| formula | space group | case | functional | remark | activation energy of diffusion at a fixed vacancy concentration [eV] |
|---|---|---|---|---|---|
| NbN | P6̄m2 | vacancy-assisted iridium migration, substituting for N, as a complex with a vacant N site | RPBE on r2SCAN geometries | the same calculation in r2SCAN missed its lab check | 2.06 |
| ZrB2 | P6/mmm | Bi migration by the vacancy mechanism, on Zr's site, paired with a vacancy of Zr | RPBE on r2SCAN geometries | the same calculation in r2SCAN missed its lab check; may not be converged with the cell's size; an upper bound | 4.76 |
| Al₃Ni₂ | P3̄m1 | vacancy-assisted silver migration, substituting for Ni, as a complex with a vacant Ni site | PBEsol on r2SCAN geometries | the same calculation in r2SCAN missed its lab check; the whole cell distorts, so it may depend on the cell's size; an upper bound | 2.62 |
| RuSi | Pm3̄m | vacancy-assisted indium migration, substituting for Si, as a complex with a vacant Si site | r²SCAN | this method missed its lab check | 2.39 |
| AlTi₂C | P6₃/mmc | vacancy-assisted sodium migration, substituting for Al, as a complex with a vacant Al site | r²SCAN | this method missed its lab check; a structure wasn't relaxed in its final electronic state | 0.75 |
| AlV₂C | P6₃/mmc | vacancy-assisted cadmium migration, substituting for Al, as a complex with a vacant Al site | optB86b-vdW on r2SCAN geometries | the same calculation in r2SCAN missed its lab check | 0.73 |
| WC | P6̄m2 | vacancy-assisted scandium migration, substituting for W, as a complex with a vacant W site | r²SCAN | this method missed its lab check; may not be converged with the cell's size | 3.10 |
| AuAl2 | Fm-3m | Ru migration by the vacancy mechanism, on Al's site, paired with a vacancy of Al | r²SCAN | this method missed its lab check; an upper bound | 0.85 |
| AlIr | Pm3̄m | vacancy-assisted copper migration, substituting for Al, as a complex with a vacant Al site | RPBE on r2SCAN geometries | the same calculation in r2SCAN missed its lab check; may not be converged with the cell's size; an upper bound | 2.42 |
| NbSi₂ | P6₂22 | vacancy-assisted yttrium migration, substituting for Nb, as a complex with a vacant Nb site | r²SCAN | this method missed its lab check; an upper bound | 4.46 |
| WSi₂ | I4/mmm | vacancy-assisted rhodium migration, substituting for W, as a complex with a vacant W site | r²SCAN | this method missed its lab check; may not be converged with the cell's size; an upper bound | 6.60 |
| TaB₂ | P6/mmm | vacancy-assisted magnesium migration, substituting for Ta, as a complex with a vacant Ta site | optB86b-vdW on r2SCAN geometries | the same calculation in r2SCAN missed its lab check; a structure wasn't relaxed in its final electronic state | 6.36 |
| Al₃Nb | I4/mmm | vacancy-assisted molybdenum migration, Mo substituting for Al together with an Al vacancy as the initial state, whose lowest-energy solute-vacancy complex places Mo on an Nb site | PBEsol on r2SCAN geometries | the same calculation in r2SCAN missed its lab check; an upper bound | 0.64 |
| Mo2C | Pbcn | In migration by the vacancy mechanism, on Mo's site, paired with a vacancy of Mo, axes a < c < b | r²SCAN | this method missed its lab check | 2.43 |
| NbC | Fm3̄m | vacancy-assisted titanium migration, substituting for Nb, as a complex with a vacant Nb site | PBEsol on r2SCAN geometries | the same calculation in r2SCAN missed its lab check; the ideal crystal is unstable in this method | 5.32 |
| HfC | Fm3̄m | vacancy-assisted indium migration, substituting for C, as a complex with a vacant C site | PBEsol on r2SCAN geometries | the same calculation in r2SCAN missed its lab check | 3.46 |
| AlSc | Pm3̄m | vacancy-assisted sodium migration, substituting for Sc, as a complex with a vacant Sc site | RPBE on r2SCAN geometries | the same calculation in r2SCAN missed its lab check; the whole cell distorts, so it may depend on the cell's size; an upper bound | 1.47 |
| Pd2Si | P-62m | Ta migration by the vacancy mechanism, on Pd's site, paired with a vacancy of Pd | RPBE on r2SCAN geometries | the same calculation in r2SCAN missed its lab check | 1.36 |
| MoN | Pnma | vacancy-assisted yttrium migration, replacing molybdenum, paired with a molybdenum vacancy, with b < c < a | optB86b-vdW on r2SCAN geometries | the same calculation in r2SCAN missed its lab check; the perfect host can distort, which makes this less sure; a structure wasn't relaxed in its final electronic state | 2.65 |
| Ti₃SiC₂ | P6₃/mmc | vacancy-assisted gold migration, substituting for Si, as a complex with a vacant Si site | PBEsol on r2SCAN geometries | the same calculation in r2SCAN missed its lab check | 0.66 |
| RhSi | Pnma | vacancy-assisted tungsten migration, substitutional on the Rh site, paired with a Rh vacancy, b < a < c setting | RPBE on r2SCAN geometries | the same calculation in r2SCAN missed its lab check; an upper bound | 2.28 |
| AlRh | Pm3̄m | vacancy-assisted yttrium migration, substituting for Al, as a complex with a vacant Al site | optB86b-vdW on r2SCAN geometries | the same calculation in r2SCAN missed its lab check; an upper bound | 1.74 |
| Nb₂N | P3̄1m | vacancy-assisted palladium migration, substituting for Nb, as a complex with a vacant Nb site | RPBE on r2SCAN geometries | the same calculation in r2SCAN missed its lab check | 2.73 |
| AlNi | Pm3̄m | vacancy-assisted beryllium migration, substituting for Al, as a complex with a vacant Al site | r²SCAN | this method missed its lab check; an upper bound | 2.11 |
| AlTi₂N | P6₃/mmc | vacancy-assisted iron migration, substituting for Al, as a complex with a vacant Al site | optB86b-vdW on r2SCAN geometries | the same calculation in r2SCAN missed its lab check | 0.82 |
| MoP | P6̄m2 | vacancy-assisted beryllium migration, substituting for Mo, as a complex with a vacant Mo site | RPBE on r2SCAN geometries | the same calculation in r2SCAN missed its lab check; a structure wasn't relaxed in its final electronic state; an upper bound | 3.44 |
| Mo₃Si | Pm3̄n | vacancy-assisted tin migration, substituting for Mo, as a complex with a vacant Mo site | optB86b-vdW on r2SCAN geometries | the same calculation in r2SCAN missed its lab check; an upper bound | 1.72 |
| ZrC | Fm3̄m | vacancy-assisted chromium migration, substituting for Zr, as a complex with a vacant Zr site | r²SCAN | this method missed its lab check; a lower path may be missing | 3.70 |
| Al₂Pt | Fm3̄m | vacancy-assisted beryllium migration, substituting for Al, as a complex with a vacant Al site | optB86b-vdW on r2SCAN geometries | the same calculation in r2SCAN missed its lab check | 0.92 |
| TaC | Fm-3m | Cd migration by the vacancy mechanism, on C's site, paired with a vacancy of C | RPBE on r2SCAN geometries | the same calculation in r2SCAN missed its lab check | 2.80 |
| ZrSi2 | Cmcm | Al migration by the vacancy mechanism, on Si's site, paired with a vacancy of Si, axes c < a < b | r²SCAN | this method missed its lab check | 1.43 |
| VN | P6̄m2 | vacancy-assisted gold migration, substituting for N, as a complex with a vacant N site | r²SCAN | this method missed its lab check; an upper bound | 2.53 |